Calculated properties

- GaInAs2 [P1], neutral vacant As site (site 3 of 6), simulation box of 24 atoms: DFT-PBEsol mean outward NN displacement Δr around the defect -0.105 angstrom, largest displacement magnitude among host-lattice atoms 0.570 angstrom
- ZnCdGe2O6 [R3], neutral Cd antisite on the Zn site, simulation box of 40 atoms: DFT-PBE mean outward NN displacement Δr around the defect 0.113 angstrom, largest displacement magnitude among host-lattice atoms 0.117 angstrom
- PbSnSi2Ge4 [I-4], neutral vacant Pb site, simulation box of 32 atoms: DFT-PBE mean outward NN displacement Δr around the defect -0.166 angstrom, largest displacement magnitude among host-lattice atoms 0.198 angstrom
- ZrMoTe4 [P21/m], neutral Te vacancy (site 1 of 4), 24-atom cell: r2SCAN+rVV10 mean outward NN displacement Δr around the defect 0.083 angstrom, largest displacement magnitude among host-lattice atoms 0.263 angstrom
- Sn4AuPd6Ag [P-3m1], neutral vacant Sn site (next to 3 Ag and 8 Pd), simulation box of 36 atoms: DFT-PBE mean outward NN displacement Δr around the defect -0.003 angstrom, largest displacement magnitude among host-lattice atoms 0.768 angstrom
- Y3Sc4InN8 [Pm], neutral Sc vacancy (site 3 of 4), 32-atom cell: DFT-PBE mean outward NN displacement Δr around the defect 0.189 angstrom, largest displacement magnitude among host-lattice atoms 0.222 angstrom
- MnPdAs [P31m], neutral Mn-on-As antisite (next to 6 Mn and 3 Pd), 27-atom cell: DFT-PBE mean outward NN displacement Δr around the defect -0.014 angstrom, largest displacement magnitude among host-lattice atoms 0.789 angstrom
- Au4PbBi [F-43m], neutral Pb vacancy, 24-atom cell: DFT-PBE mean outward NN displacement Δr around the defect -0.063 angstrom, largest displacement magnitude among host-lattice atoms 0.198 angstrom
- SnGeSeTe [R3m], neutral vacant Sn site, simulation box of 28 atoms: DFT-r2SCAN (remark: doubtful: the result may have an error that comes from the set-up or the analysis) mean outward NN displacement Δr around the defect 0.221 angstrom
- Al4NiPt3 [R3], neutral vacant Al site (next to 6 Al, 2 Ni and 5 Pt), -0.5% biaxial strain in the (0001) plane (cubic {111}), 32-atom supercell: DFT-PBEsol mean outward NN displacement Δr around the defect -0.024 angstrom, largest displacement magnitude among host-lattice atoms 0.063 angstrom
- NbTaS3Se [P3m1], neutral vacant Nb site, simulation box of 24 atoms: PBE+D3(BJ) mean outward NN displacement Δr around the defect 0.069 angstrom, largest displacement magnitude among host-lattice atoms 0.085 angstrom
- AlGa3P4 [Pmm2], neutral vacant Ga site (site 2 of 2), simulation box of 32 atoms: DFT-PBEsol mean outward NN displacement Δr around the defect -0.145 angstrom, largest displacement magnitude among host-lattice atoms 0.154 angstrom
- Ge3SSeTe [P3m1], neutral Te-on-Se antisite, 24-atom cell: DFT-PBEsol mean outward NN displacement Δr around the defect 0.077 angstrom, largest displacement magnitude among host-lattice atoms 0.113 angstrom
- ZrTiN2 [P4/mmm], neutral Ti vacancy, 32-atom cell: DFT-PBEsol mean outward NN displacement Δr around the defect 0.122 angstrom, largest displacement magnitude among host-lattice atoms 0.122 angstrom
- ZnCu2Ni [P4/mmm], neutral Zn antisite on the Ni site, simulation box of 32 atoms: DFT-PBE mean outward NN displacement Δr around the defect 0.031 angstrom, largest displacement magnitude among host-lattice atoms 0.065 angstrom
- NbMg14Ca [P-6m2], neutral vacant Mg site (next to 2 Ca and 10 Mg), simulation box of 48 atoms: DFT-PBEsol mean outward NN displacement Δr around the defect -0.031 angstrom, largest displacement magnitude among host-lattice atoms 0.332 angstrom